DFT results

Crystal & Symmetry & Method & Density of states within about 0.2 eV of the Fermi level [states/eV per atom] \\
\hline
LaLuP2 & R-3m & r²SCAN+rVV10 & 0.074 \\